Calculated properties

crystal & space group & theory & remark & refractive index & birefringence \\
\hline
MgNb2O6 & Pbcn & HSE06+D3 & of the electrons alone, at long wavelengths & 2.07 & 0.170 \\